First-principles data

## hexagonal HfB$_2$ in P6/mmm, #191, C diffusing interstitially
PBEsol on rescaled r2SCAN geometries results
remark: not checked against measurements
E$_m$ in the (001) plane (w/o ZPE): 1.26 eV
ZPE-corrected (001) in-plane migration barrier (ZPE from r2SCAN): 1.20 eV

## hexagonal MoP in P$\bar{6}$m2, #187, C diffusing interstitially
PBEsol on rescaled r2SCAN geometries results
remark: not checked against measurements
E$_m$ in the (001) plane (w/o ZPE): 1.25 eV
ZPE-corrected (001) in-plane migration barrier (ZPE from r2SCAN): 1.25 eV

## hexagonal Co in P6$_3$/mmc, #194, S diffusing interstitially, spin-polarized, FM order
RPBE results
remark: not checked against measurements
E$_m$ in the (001) plane (w/o ZPE): 0.50 eV
energy barrier to diffusion parallel to the (001) plane including zero-point vibrational energy: 0.48 eV

## Ti in P63/mmc, S migration by the interstitial mechanism
r2SCAN+rVV10 on rescaled r2SCAN geometries results
remark: not checked against measurements
E$_m$ in the (001) plane (w/o ZPE): 1.17 eV
ZPE-corrected (001) in-plane migration barrier (ZPE from r2SCAN): 1.15 eV

## hexagonal AlTi$_2$N in P6$_3$/mmc, #194, O diffusing interstitially
RPBE on rescaled r2SCAN geometries results
remark: not checked against measurements
E$_m$ in the (001) plane (w/o ZPE): 1.49 eV
ZPE-corrected (001) in-plane migration barrier (ZPE from r2SCAN): 1.47 eV